## low-cristobalite SiO2(101) carrying 4.9 single silanol (≡Si–OH) sites per nm², etch step (*O)3SiCl + HF(g) → (*O)3SiF + HCl(g) (HF replacing Cl), 1.63 nm² cell
transition-state theory on RPBE//r2SCAN+rVV10 results
remark: r2SCAN+rVV10 missed its lab check on barriers; a higher saddle may lie on the way
log base 10 of the number of barrier crossings per second per open site from the gas at 25 °C and 1 Torr: -20.7
log base 10 of the number of barrier crossings per second per open site from the gas at 250 °C and 1 Torr: -10.7
log base 10 of the number of barrier crossings per second per open site from the gas at 600 °C and 1 Torr: -5.3
log10 of the rate constant in s⁻¹ for passage from the adsorbed state through the TS at 25 °C: -16.5
log10 of the rate constant in s⁻¹ for passage from the adsorbed state through the TS at 250 °C: -3.9
log10 of the rate constant in s⁻¹ for passage from the adsorbed state through the TS at 600 °C: 2.8

## Si(100)-(2×1), with one H on each dimer atom, etch step (*Ge)2(*SiH)SiF + HF(g) → (*Ge)2SiF2 + *SiH2 (HF breaking the Si-Si dimer bond; Ge in place of two of the site's Si neighbours), 1.18 nm² cell
transition-state theory on HSE06-D3(BJ)//r2SCAN+rVV10 results
remark: r2SCAN+rVV10 missed its lab check on barriers
log10 of the rate in s⁻¹ at which a free site reacts over the barrier with the gas at 1 Torr, 25 °C: -17.1
log10 of the rate in s⁻¹ at which a free site reacts over the barrier with the gas at 1 Torr, 250 °C: -8.4
log10 of the rate in s⁻¹ at which a free site reacts over the barrier with the gas at 1 Torr, 600 °C: -3.7
lg(k/s⁻¹) at 25 °C, reactant already adsorbed: -12.4
lg(k/s⁻¹) at 250 °C, reactant already adsorbed: -1.7
lg(k/s⁻¹) at 600 °C, reactant already adsorbed: 3.9